Computed values

| formula | space group | system | functional | remark | result | observed |
|---|---|---|---|---|---|---|
| AlIr2O6 | Pnnm, no. 58 | - | r2SCAN meta-GGA | the magnetic order is undecided | maximum magnetic moment on an individual atom 0.24 μB; volume magnetization μ0M 0.00 T; magnitude of the spin polarization at the Fermi level 0.00 %; energy advantage of parallel spin alignment over the best alternative arrangement -2 meV per magnetic atom | - |
| C40 TaSi2 | P6222 | - | r2SCAN meta-GGA | - | ΔHf -0.46 eV/atom | formation enthalpy = -119.2 kJ/mol (298 K) |
| LuCuO3 | Pnma, no. 62 | - | r²SCAN+U+rVV10 with independent particles and r²SCAN+U+rVV10's gap, at long wavelengths | - | long-wavelength birefringence in the independent-particle approximation 0.193; index of refraction n(λ → ∞) at the independent-particle level 3.32 | - |
| HfZrAl5Si | Imm2, no. 44 | - | r2SCAN meta-GGA | - | calculated density 5.39 g/cm^3; energy relative to competing phases 52 meV atom⁻¹; cohesive energy per atom 4.76 eV/atom; DOS at the Fermi level 0.27 per eV per atom | - |
| Na4NiO3 | C2/m, no. 12 | - | r²SCAN+U | - | calculated density 3.11 g/cm^3; energy relative to competing phases 177 meV atom⁻¹ | - |
| ordered CdTe0.5S0.5 | I-42d, no. 122 | - | r2SCAN meta-GGA | - | shear modulus of elasticity 16 GPa; Young's modulus (Y) 42 GPa | - |
| (110) SrSeF surface | C2/m, no. 12 | - | r²SCAN+U | perhaps lowered by a distortion | surface energy γ 0.36 J m⁻² | - |
| Ba4InSb3O12 | I4_1/amd, no. 141 | - | perturbation theory for the dielectric response (r²SCAN) | - | electronic dielectric constant used for the polaron calculation 5.52 | - |
| LaCo4Sn3Sb9 | R3, no. 146 | temperature: 600, bands: hse06, carriers: electrons, doping: 19 | strained cells' stresses (r²SCAN+rVV10) | - | longitudinal modulus CL as entered in AMSET 186 GPa | - |
| CaIrSi2P | I4mm | - | DFT (PBEsol) | - | calculated density 6.33 g/cm^3; energy relative to competing phases 67 meV atom⁻¹; DOS at the Fermi level 0.23 per eV per atom | - |
| alpha-germanium telluride | R3m, no. 160 | - | HSEsol | - | ΔHf -0.06 eV/atom | formation enthalpy = -32.64 kJ/mol (298 K) |
| Hf3Ti2Si3B | P63/mcm | (20-21) surface | r2SCAN meta-GGA | - | surface energy γ 2.49 J m⁻² | - |